zinc blende manganese(II) selenide was studied in DFT-r2SCAN, where its largest atomic moment equals 4.25 μB, its magnetisation equals 0.00 T and its lead of parallel spins over the best other order equals -137 meV per magnetic atom.

Within DFT-r2SCAN, the Ba-Tl-Pb compound Ba3Tl2Pb7 in C2/m, #12 is found to have a volume of 34 Å³/atom.

the zirconium rhodium germanide Zr4Rh7Ge6 in Im-3m, #229 was studied in DFT-r2SCAN, where its volume equals 16 Å³/atom.

Within r2SCAN+rVV10, KNiO6Te in P312, #149 is found to have a largest atomic moment of 0.24 μB, a magnetisation of 0.09 T, a size of the spin polarisation at Fermi level of 100 % and a lead of parallel spins over the best other order of 0.0 meV per magnetic atom.

Within DFT-r2SCAN, the Fe-Rh compound Fe3Rh in P4/mmm, #123 is found to have an energy of formation of -0.2 eV/atom.

the barium manganese sulfide BaMnS3 in P63/mmc, #194 was studied in DFT-PBE, where its volume equals 22 Å³/atom.

Measurements on SrRu2O6 (P-31m) find an ordered moment of 1.3 μB (for Ru). the strontium ruthenium oxide SrRu2O6 in P-31m, #162 was studied in DFT-r2SCAN, where its largest atomic moment equals 1.41 μB, its magnetisation equals 0.00 T and its lead of parallel spins over the best other order equals -206.7 meV per magnetic atom.

Within r2SCAN+U+rVV10, Fe2H4O9Si2 in P1, #1 is found to have a net moment of 0.0 μB/atom.